First-principles data

[RPBE on r2SCAN geometries] rhodium monosilicide [Pnma], Mn substitutional on Rh (remark: not checked against measurements): solution energy (against bulk Mn and bulk Rh) = 1.13 eV
[PBEsol ΔSCF on r2SCAN+rVV10 geometries] uncovered (111) face of rhodium, C atom (bonded to 3 H and Al, and to Rh of the surface) of intact adsorbed AlMe2(OiPr), 1.01 nm⁻² coverage (remark: not checked against measurements; partly dissociated, with a bond stretched by over 18%; at best metastable, as a reacted form is lower): core-level C 1s binding-energy shift (relative to C bonded to 3 H and Al in gaseous AlMe2(OiPr), 1.95 Å from its heavy neighbour, after adding the adsorbate-free surface's work function) = -0.76 eV
[rev-vdW-DF2] AlH(CH3)2(ads) on (Al,Sc)-terminated Al3Sc(111) with I preadsorbed at 5.2 nm⁻², supercell area of 1.16 nm² (remark: an adsorbed state may be short-lived): net Bader charge on the adsorbate = -0.07 e, work function change on adsorption = -0.06 eV, highest harmonic wavenumber of the adsorbate = 3032 cm-1
[rev-vdW-DF2] reaction IrCp(CO)2* → IrCp(CO)* + CO* on Ir(111) precovered with 5.6 CO per nm², supercell area of 1.61 nm²: Ir-C distance in the transition state (breaking bond) = 3.05 Å, magnitude of the transition state's imaginary frequency (rigid slab) = 45 cm-1, net Bader charge on the adsorbate in the transition state = -0.13 e, zero-point correction to the forward barrier = 0.01 eV